When monoclinic As2Se3 (space group P21/c) is calculated with r2SCAN+rVV10, the density is 4.91 g/cm³, the energy above competing phases is -34 meV/atom and the cohesive energy is 2.98 eV/atom. Experiment gives it a density of 4.85 g/cm³ (monoclinic, single crystal, 293 K). Experiment gives As2Se3 (phase not stated) a cohesive energy of 2.93 eV per atom (heats of formation).

When CoGa4 (space group R-3m) is calculated with DFT-r2SCAN, the density is 6.78 g/cm³, the energy above competing phases is 82 meV/atom, the cohesive energy is 3.28 eV/atom and the states at Fermi level is 0.34 per eV per atom.

When YAl2 (space group P6/mmm, No. 191) is calculated with DFT-r2SCAN, the density is 3.77 g/cm³, the energy above competing phases is 38 meV/atom, the cohesive energy is 4.31 eV/atom and the states at Fermi level is 0.39 per eV per atom. In experiments on YAl2 (Fd-3m), the density is 3.933 g/cm³ (X-ray density).

When Sc6Mg2B8F (space group P3m1) is calculated with DFT-r2SCAN, the density is 3.19 g/cm³, the energy above competing phases is 38 meV/atom, the cohesive energy is 5.53 eV/atom and the states at Fermi level is 0.41 per eV per atom.

We ran DFT-r2SCAN on LuIn3O6 (space group P-3) and found that its density is 7.88 g/cm³, its energy above competing phases is 31 meV/atom and its cohesive energy is 5.18 eV/atom.

When MnScN (space group P4/mmm) is calculated with DFT-r2SCAN, the density is 5.05 g/cm³, the energy above competing phases is 47 meV/atom, the cohesive energy is 5.42 eV/atom and the states at Fermi level is 0.35 per eV per atom.

When Cs11LiPd6I12Cl24 (space group P1, No. 1) is calculated with HSEsol, the density is 4.27 g/cm³ and the energy above competing phases is 18 meV/atom.

We ran r2SCAN+rVV10 on BaY2Sc2Ru2Sn (space group Cmcm, No. 63) and found that its density is 5.92 g/cm³, its energy above competing phases is 48 meV/atom, its cohesive energy is 5.06 eV/atom and its states at Fermi level is 0.49 per eV per atom.

When K2HgTiTe4 (space group I-42m) is calculated with r2SCAN+rVV10, the density is 5.31 g/cm³, the energy above competing phases is 27 meV/atom and the cohesive energy is 3.03 eV/atom.

We ran r2SCAN+rVV10 on InTaSe2 (space group P-6m2, No. 187) and found that its density is 8.05 g/cm³, its energy above competing phases is -17 meV/atom, its cohesive energy is 4.81 eV/atom and its states at Fermi level is 0.36 per eV per atom.

We ran r2SCAN+rVV10 on Ti2Bi (space group I4/mmm, No. 139) and found that its density is 8.07 g/cm³, its energy above competing phases is 16 meV/atom, its cohesive energy is 4.37 eV/atom and its states at Fermi level is 0.88 per eV per atom.

We ran r2SCAN+D4 on ZrTaS4 (space group P2/m, No. 10) and found that its density is 5.21 g/cm³, its energy above competing phases is 43 meV/atom and its states at Fermi level is 0.36 per eV per atom.